Computed values

At the hybrid DFT (HSE06) level, triclinic HgMoCl₅ (space group P-1, no. 2) shows a highest Mo on-site moment magnitude within atom-centered spheres of 2.00 Bohr magnetons.
According to DFT (r2SCAN), orthorhombic YbPtAl (space group Pnma, no. 62) has a shortest Pt–Al bond length of 2.57 Å and a shortest Yb–Pt bond length of 2.91 Å.
According to DFT (r2SCAN), tetragonal Ti₅Mn₄Al (space group P4/mmm, no. 123) has a 3d-projected local density of states at the Fermi level per eV per titanium atom of 0.53, a 3d-projected local density of states at the Fermi level per eV per manganese atom of 0.72 and a 3p-projected local density of states at the Fermi level per eV per aluminum atom of 0.20.
At the r2SCAN+U shifted to the HSE06 gap level, cubic CaCu₃Fe₂Sb₂O₁₂ (space group Pn-3, no. 201) shows a static refractive index n(0) of 2.17, an ε_inf of 4.73, a refractive index at 589 nm of 2.27, an Abbe number of 14, a direct optical absorption onset E_onset at 1 μm⁻¹ of 3.32 eV and a computed absorption onset relative to the band gap of 0.12 eV.